Calculations on the (100) surface of HfZrAs2S2 (Imm2) (5.3 Å film) with r²SCAN+SOC yield a work function of 3.53 eV.

Calculations on a (100) slab of tetragonal BaGe$_{2}$Mg$_{2}$ (I4/mmm, no. 139) (6.9 Å thick) with HSE03+SOC yield a work function of 3.53 eV.

With HSE, we obtain for a (101)-oriented slab of Ag$_{4}$Ca$_{5}$Zn (thickness ≈ 7 Å, indexed as {510} in the underlying cubic cell, Li substituted for the outermost Ag) a work function of 2.81 eV.

Calculations on a (001)-oriented slab of AgFe$_{2}$S$_{3}$ (approx. thickness 11 Å, Se instead of the outermost S) with vdW-DF-cx (remark: doubtful) yield a work function of 5.07 eV.

Calculations on a (001) slab of orthorhombic Al$_{2}$IrSc (Cmcm, no. 63) (7.0 Å thick) with r²SCAN+SOC yield a work function of 4.03 eV.

With GGA-PBEsol, we obtain for a (100) slab of orthorhombic CoPTe (Pmn2$_{1}$, no. 31) (9.0 Å thick) a work function of 4.77 eV.

With GGA-PBEsol, we obtain for a (110)-oriented slab of CrMo (approx. thickness 10 Å, Fe instead of the outermost Cr) a work function of 4.54 eV.

Calculations on a (110) slab of cubic Br$_{6}$Fr$_{2}$Nb (Fm-3m, no. 225) (7.6 Å thick) with r²SCAN yield a work function of 4.23 eV.

Calculations on the (110) surface of Zr3GeO (Cmcm) (10.1 Å film) with r²SCAN+D3(BJ) yield a work function of 3.62 eV.

With LDA, we obtain for a (100) slab of tetragonal CaGePtSi$_{2}$ (I4mm, no. 107) (10.7 Å thick) a work function of 4.26 eV.

With LDA, we obtain for a (10-10) slab of hexagonal Rh$_{3}$Ru (P6$_{3}$/mmc, no. 194) (9.3 Å thick) a work function of 5.45 eV.

With MS-B86bl, we obtain for a (100) slab of tetragonal Ag$_{2}$BaSn$_{2}$ (I4/mmm, no. 139) (7.2 Å thick) a work function of 3.54 eV.